Simulation summary

* CaCoO(AsO4) (space group P212121): r2SCAN+U 44 component of the elastic stiffness tensor in Voigt notation 48.3 GPa, 55 component of the elastic stiffness tensor in Voigt notation 47.7 GPa, 66 component of the elastic stiffness tensor in Voigt notation 46.3 GPa
* europium chlorapatite (ClEu5O12P3): r2SCAN+U magnetic ordering (Curie) temperature 4.6 K, mean-field transition temperature T_MF 8.4 K, Θ_CW 6.7 K, spin-wave bandwidth 1.3 meV, spin-wave stiffness 1.4 meV Å², micromagnetic exchange constant 0.06 pJ/m
* AuNi3Sb4Sr2 (space group P-4m2): r2SCAN meta-GGA principal component of the electric field gradient at the gold site -3.81 ×10²¹ V/m², EFG asymmetry parameter η at the Au site 0.00
* Ba4Mn2S4I5 (space group C2): r2SCAN+rVV10 convex hull distance ΔE_hull 19 meV/atom, crystal binding energy relative to isolated atoms 4.20 eV atom⁻¹, density ρ 4.79 g/cm^3, formation energy with SOC -1.834 eV atom⁻¹
* iron(III) phosphite (space group P6_3/m), temperature: 600 K: r2SCAN+U median phonon scattering time for heat-carrying modes in the direction of best heat conduction 3.5 ps
* AlCl4HgNa (space group P2_1/m): r2SCAN+rVV10 principal component of the electric field gradient at the mercury site -2.13 ×10²¹ V/m², EFG asymmetry parameter η at the Hg site 0.44
* Co2InMg6 (space group Immm): r2SCAN+SOC magnetocrystalline anisotropy K 0.049 MJ/m³, magnetocrystalline anisotropy (MCA) 0.027 meV per magnetic atom
* rhombohedral LaAlO3(11-20) grown on cubic PbSe(110): r2SCAN+rVV10 with HSE06 band edges (remark: this method missed its lab check) E_c(film) - E_c(substrate) 2.43 eV
* Sc2MnPtC (space group P4/mmm): r2SCAN meta-GGA principal component of the electric field gradient at the platinum site 15.8 ×10²¹ V/m², EFG asymmetry parameter η at the Pt site 0.15, principal component of the electric field gradient at the carbon site -0.51 ×10²¹ V/m², EFG asymmetry parameter η at the C site 0.14
* Ti2CoNiIr2Ga2 (space group P-4m2): r2SCAN meta-GGA principal component of the electric field gradient at the nickel site 0.04 ×10²¹ V/m²
* GeHfMn (space group Pnma): r2SCAN+SOC Hf orbital magnetic moment (spin quantization axis along c) -0.017 Bohr magnetons, Mn orbital magnetic moment (spin quantization axis along c) 0.013 Bohr magnetons, orbital moment per Hf atom (M ∥ a) -0.012 Bohr magnetons, orbital moment per Mn atom (M ∥ a) 0.019 Bohr magnetons
* Ca2Ge2IrRh (space group Ibam): r2SCAN meta-GGA principal component of the electric field gradient at the iridium site 5.82 ×10²¹ V/m², EFG asymmetry parameter η at the Ir site 0.39, Ir quadrupolar coupling magnitude 115 MHz, highest Ir NQR frequency 58.9 MHz